{"compound": "zincblende Si0.5Ge0.5", "method": "WC", "electron band mass [m_0]": 0.27}